We ran DFT-PBEsol on Bi4/Mo(110) (unreacted on the surface) (remark: the same calculation in r2SCAN+rVV10 missed its lab check; a much lower form may have been missed) and found that its energy of the heaped or upright form less the flat-lying form is 5.35 eV.